When a Vac_Ag (q = 0) center in Sc2MnAgC (scandium manganese silver carbide) in P4/mmm, tetragonal (30 atoms/cell) is calculated with MS0 (remark: not the ground state), the density of states within about 0.4 eV of the Fermi level is 0.557 states/eV per atom, the spin polarisation near the Fermi level is -8.68 %, the net spin moment of the cell is 18.52 μB and the largest spin moment on one atom is 3.487 μB.
When a (110) slab of stishovite (SiO2) (film 8.9 angstroms in thickness) is calculated with r2SCAN+D3(BJ), the electron affinity is 3.60 eV. In the lab, SiO2 (amorphous) shows an electron affinity of 0.9 eV (298 K).
We ran r2SCAN+rVV10 on Mn3WO6 (manganese tungsten oxide) in R-3, rhombohedral (remark: not the ground state) and found that its calculated widest gap near the Fermi level is 1.087 eV and its calculated gap between filled and empty levels is 1.087 eV.
When a (0001) slab of Cu2HfP2 (copper hafnium phosphide) in P-3m1, trigonal (film 12.1 angstroms in thickness) is calculated with DFT (PBEsol), the calculated band gap is 0.00 eV.